Calculated properties

[DFT (PBE)] CaF2-type CoSi2, (111) facet, 6.2 Å thick film: surface energy σ = 1.37 J/m²
[bond-order (force field)] zinc telluride (ZnTe), (110) facet, 10.6 Å thick film: surface energy σ = 0.74 J/m² [lab value: surface energy 0.56 J/m² ((110) face, fracture energy, fracture experiments)]
[DFT (PBEsol)] ordered W0.125Mo0.875N (P-6m2, #187) (remark: doubtful: it includes the strain energy of another functional's geometry): formation energy = -0.65 eV atom⁻¹
[DFT (PBEsol)] NaReO4 (I41/a), (001) surface, 8.7 Å film: surface energy σ = 0.19 J/m²
[DFT (PBEsol)] NiCu (P-6m2), Co substituting for Cu, 8.33% Co: lattice constant a = 2.471 Å, cell length c = 4.079 Å, doped-site bond distance d_avg, averaged over the 12 nearest neighbours = 2.468 Å, volume change per atom = -0.148 %
[DFT (PBE)] GaBAs2 (P-4m2), Si substituting for Ga, 25% Si: calculated energy separation between the highest filled and lowest empty states = 0.000 eV
[DFT (PBE)] EuGe2-type CaSi2, (11-20) facet, 7.8 Å thick film: surface energy σ = 0.79 J/m²
[DFT (PBEsol)] ordered GeS0.5Se0.25Te0.25 (Cm, #8), (010) facet, 7.9 Å thick film: calculated band gap = 0.73 eV